Computed values

At the DFT-r2SCAN level, Co2GaGe [P4/mmm] shows a N(EF) of 0.30 per eV per atom.
At the DFT-r2SCAN level, monoclinic Pd2GaAs [P21/c] shows an absolute value of the nuclear quadrupole coupling constant of arsenic of 55.8 MHz and a highest zero-field quadrupole resonance frequency of the As nuclei of 28.0 MHz.
At the r²SCAN+U level, monoclinic SrCo2O4 [P21/m] shows a Co–O nearest-neighbor distance of 1.90 Å and a Sr–O nearest-neighbor distance of 2.46 Å.
At the r²SCAN shifted to the HSE06 gap level, ReAlSi [P4/nmm] shows a n(E ⊥ c) at 589 nm of 4.23 and a nc(589 nm) of 4.79.
According to DFT-r2SCAN, tetragonal CsRb2SiF7 [P4/mbm] has an electron DOS mass mde of 0.48 m_e, an effective density of states for electrons at T = 300 K of 8.4e+18 cm^-3, a splitting between the lowest and second-lowest conduction bands of 1.37 eV, a hole effective mass of 2.1 m_e, a m*_DOS,h of 11 m_e and a VB effective density of states at 300 K of 8.7e+20 cm^-3.
According to DFT-r2SCAN, rhombohedral Hf3Rh4Ag [R-3m] (remark: elastically unstable) has a second-order elastic constant C11 of 263 GPa, a second-order elastic constant C12 of 181 GPa, a second-order elastic constant C13 of 135 GPa, a second-order elastic constant C33 of 294 GPa, a second-order elastic constant C44 of 7.3 GPa and a second-order elastic constant C14 of -48.7 GPa.
According to DFT-r2SCAN, orthorhombic Ti3Ta2Mn3 [Immm] has an imaginary part of the interband dielectric function at 3 eV of 18 and an imaginary part of the interband dielectric function at 5 eV of 11.
According to r²SCAN+rVV10, orthorhombic NbNiTeSe [Pmna] has an enthalpy of formation of -0.61 eV/atom.
According to DFT-r2SCAN, tetragonal V2MnFe [P4/mmm] has a λ at the reflectance dip of 630 nm and a reflectance at the local minimum of the reflection spectrum of 47 %.
According to r²SCAN+U, Ca3Co2Si4O14 [C2/c] has a Co 3d orbital occupancy per atom of 6.9, an occupied Co 3d band center relative to the valence band maximum of -3.94 eV, a Si 3p orbital occupancy per atom of 0.9, an occupied Si 3p band center relative to the valence band maximum of -5.36 eV, an O 2p orbital occupancy per atom of 5.2 and an occupied O 2p band center relative to the valence band maximum of -3.49 eV.
According to DFT-r2SCAN, monoclinic Nb4Pd4Pt3 [C2/m] has a D(EF) with spin-orbit interaction of 0.56 per eV per atom.
According to r²SCAN+rVV10, monoclinic C11H15BINO4 [P21] has an O 2p orbital occupancy per atom of 4.8, an occupied O 2p band center relative to the valence band maximum of -3.50 eV, a N 2p orbital occupancy per atom of 3.6, an occupied N 2p band center relative to the valence band maximum of -7.38 eV, an I 5p orbital occupancy per atom of 5.0 and an occupied I 5p band center relative to the valence band maximum of -1.33 eV.
At the DFT-r2SCAN level, hexagonal La2NiPtP2 [P-6m2] shows an electric field gradient (EFG) Vzz at lanthanum nuclei of -4.88 ×10²¹ V/m², an electric field gradient asymmetry η at the lanthanum nucleus of 0.00, an absolute value of the nuclear quadrupole coupling constant of lanthanum of 24.3 MHz, a highest zero-field quadrupole resonance frequency of the La nuclei of 5.21 MHz, an electric field gradient (EFG) Vzz at nickel nuclei of 8.02 ×10²¹ V/m² and an electric field gradient asymmetry η at the nickel nucleus of 0.00.
According to DFT-HSE06, monoclinic AgSeCl [C2/m] has a calculated bandgap of 0.00 eV.
At the DFT-r2SCAN level, BaZrGe3O9 [P-6c2] shows a distance to the convex hull of 12 meV atom⁻¹, a cohesive energy (E_coh) of 5.69 eV/atom and a density ρ of 4.47 g/cm³.
According to DFT-r2SCAN, CrPdAl2 [P4/mmm] has an unscreened Drude plasma frequency ħω_p of 4.27 eV, a lowest principal unscreened plasma frequency of 2.73 eV, a lowest-energy plasmon of 17.85 eV, a percentage of solar radiation absorbed by an opaque slab of 50 %, a daylight transmittance of a 10 nm film of 27 % and a width of the hyperbolic region of 0.00 eV.